First-principles data

Task: estimate the SevenNet-l3i5 (machine-learned potential) result for MgZnO<sub>2</sub> (#5).
Answer: energy per atom referenced to the C2/m atomic arrangement 1.110 meV per atom